Simulation summary

formula, space group, case, functional, remark, result
SrPtPoO6, P312, -, HSE, -, calculated smallest direct gap 2.984 eV
Ti3Si2, P4/mbm, -, SOGGA, -, density of states within about 0.4 eV of the Fermi level 0.769 states/eV per atom
GaAl3As2Sb2(11-20) surface, P3m1, thickness t = 4.2 Å, HSE, -, ionization energy 5.86 eV
Ni9Sn2Sb, P4/mmm, "gold atom occupying a nickel lattice site (site 4 of 4), on 1 of 36 sublattice sites", GGA-PBEsol, -, substitution energy 0.86 eV
FeB4O7, Cmcm, "Al substituting for B (site 2 of 2), 1 in 16", HSE, -, calculated gap between filled and empty levels 3.820 eV; net spin moment of the cell 16 μB; largest spin moment on one atom 3.582 μB
Ga5AlP3As3, P3m1, "neutral H interstitial, 36-atom cell, from the pure elements", GGA-PBEsol, -, formation energy 1.83 eV
WSi2O6, C2/c, -, HSE, -, shortest distance between two atoms 1.593 Å
Cu6SnO8, Fm-3m, "neutral oxygen vacancy defect, periodic cell with 30 atoms", HSE, -, density of states within about 0.4 eV of the Fermi level 0.273 states/eV per atom
MoIr4Cu3Al4, C2, -, PET-OMat-S (machine-learned potential), without LO-TO splitting, highest zone-center phonon 382 cm⁻¹
PdCuSn4, Fmmm, "neutral palladium vacancy defect, 24-atom cell, μ_i = μ_i(pure element)", r²SCAN+SOC, doubtful: it includes the strain energy of another functional's geometry, formation energy 1.24 eV
LiLuTe2, P-3m1, "(11-20) surface, 6.3 Å film", r²SCAN+D3(BJ)-ATM, -, ionization energy 5.33 eV
CaNi3Sb2(100) surface, C2/m, thickness t = 7.1 Å, PBEsol+DMFT, -, largest lasting moment of a d shell in the paramagnet 0.180 μB; largest instantaneous moment of a d shell 0.982 μB; mass enhancement of the quasiparticles 1.569
ZrAuIn, P6_3/mmc, -, GGA-PBEsol, -, lowest optical phonon at the zone centre (negative if imaginary) 38.79 cm⁻¹
Sc2InN, Cmcm, "(001) surface, 4.5 Å film", AM05, -, density of states within about 0.2 eV of the Fermi level 0.637 states/eV per atom
Cd5S2Se3, C2, "(100) surface, 9.5 Å film", r²SCAN+rVV10, -, calculated smallest direct gap 1.314 eV
Cd2SnSe2S2, P1, -, HSE, -, calculated band gap 2.02 eV
ZrNbGa, I4/mmm, "(100) surface, 9.6 Å film", HSE, -, density of states within about 0.2 eV of the Fermi level 0.754 states/eV per atom
Pd3Se8, R-3, "neutral interstitial hydrogen atom, periodic cell with 44 atoms", r²SCAN, -, density of states within about 0.4 eV of the Fermi level 0.539 states/eV per atom
YSc2S3(10-10) surface, P-3m1, thickness t = 12.9 Å, BEEF-vdW, -, density of states within about 0.2 eV of the Fermi level 0.585 states/eV per atom
Cr3Si-type Mo3Al, -, "ruthenium atom occupying a molybdenum lattice site, on 1 of 24 sublattice sites", HSE, -, density of states within about 0.4 eV of the Fermi level 0.397 states/eV per atom
FeCo4Al5(110) surface, P4/mmm, thickness t = 6.0 Å, r²SCAN, -, magnetic moment 0.50 μB per atom
Ti2TaNbC4, R-3m, "neutral tantalum vacancy defect, periodic cell with 32 atoms", r²SCAN, -, density of states within about 0.4 eV of the Fermi level 0.248 states/eV per atom
MgSc2Zn, P4mm, "neutral interstitial nitrogen atom, 32-atom cell, μ_i = μ_i(pure element)", PET-OMat-S (machine-learned potential), -, formation energy -3.17 eV
Ti2Pd2GaSb(110) surface, I-42d, thickness t = 4.3 Å, GGA-PBEsol, -, mean distance to the nearest neighbour 2.496 Å; distance between the film's outermost nuclei 2.623 Å; shortest distance between two atoms 2.408 Å
LaBiO4, -, "(001) film, about 10 Å thick (on the ordered crystal's own axes), with Se for the outermost O", HISS, -, electron affinity 5.32 eV
LaAuAs(11-20) surface, P3m1, thickness t = 6.6 Å, PET-OMAD-S (machine-learned potential), -, surface energy 0.80 J/m²
FePt2Ni, I-4m2, "(100) surface, 3.7 Å film", r²SCAN+rVV10, -, surface energy 2.51 J/m²
W2P3, C2/m, -, PET-OMAD-S (machine-learned potential), -, bulk modulus 147 GPa
Sr2CaI6, -, "selenium atom occupying an iodine lattice site (next to 2 Ca and 1 Sr) in a sheet, on 1 of 18 sublattice sites", GGA-PBEsol, -, net spin moment of the cell 1 μB; largest spin moment on one atom 0.525 μB
Ag2TlAsS4, I222, -, HSE, doubtful, calculated smallest direct gap 2.522 eV
Ga3Al5As7Sb, Cm, "neutral aluminum vacancy defect (site 2 of 5), 32-atom cell, μ_i = μ_i(pure element)", HSE, doubtful: it includes the strain energy of another functional's geometry, formation energy 4.11 eV
Co2Ag3Cu2, Cm, "neutral silver antisite on the cobalt site (next to 5 Ag, 2 Co and 5 Cu), periodic cell with 35 atoms", r²SCAN, -, density of states within about 0.4 eV of the Fermi level 0.516 states/eV per atom; spin polarisation near the Fermi level -49.68 %; net spin moment of the cell 17.05 μB; largest spin moment on one atom 1.995 μB